| Compound | Space group | Theory | Result |
|---|---|---|---|
| YPd2Si2 | I4/mmm | r²SCAN+rVV10 | volume 16.8 Å³ per atom |
| HfTiAl<sub>6</sub> intermetallic | P4/mmm, tetragonal | r2SCAN | shear modulus 95 GPa; Young's modulus 224 GPa |